First-principles data

compound & symmetry & theory & surface energy σ [J m-2] \\
\hline
MgNiIr5CdB2 (100) surface & P2/m, #10 & DFT-r2SCAN & 2.00 \\
Ga3Al4SbAs6 (001) surface & C2, #5 & DFT-r2SCAN & 0.80 \\